Simulation summary

Within PBEsol, a neutral vacant Ti site (Va_Ti) (next to 3 C and 3 N) in CNTi2 in R-3m, #166 (32-atom supercell) is found to have an average displacement of first-nearest-neighbor atoms away from the defect site of 0.062 Å and a maximum host-atom displacement of 0.100 Å.